{"formula": "vanadium tantalum niobium oxide V2TaNbO8", "sg": "C222", "xc": "DFT (PBEsol)", "largest spin moment on one atom [μB]": 1.384, "energy of mixing from VNbO4 and VTaO4 in the I-4m2 structure [meV/atom]": 1.375}
{"formula": "Cd2HgS2Se", "sg": "Cm", "case": "neutral interstitial Li atom, 36-atom supercell", "xc": "DFT-LDA", "largest shift of a host atom [Å]": 0.162}